Q: What does DFT-r2SCAN give for ordered Cs1.5Rb0.5Te (P-4m2, No. 115) ((001) biaxial strain, ε_∥ = +1.5%, ε_⊥ = 0)?
A: The lowest optical phonon at the zone centre (negative if imaginary) is 35.89 cm⁻¹, the mean electronic relative permittivity is 3.242, the long-wavelength refractive index (mean over directions) is 1.800 and the birefringence (extraordinary less ordinary index) is -0.003.

Task: estimate the SevenNet-l3i5 (machine-learned potential) result for Cs2LiTlCl6 (Fm-3m, No. 225) (biaxially strained by +0.5% in the (001) plane).
Answer: energy relative to the unstrained cell 0.089 meV/atom and mean in-plane stress, positive in tension 0.096 GPa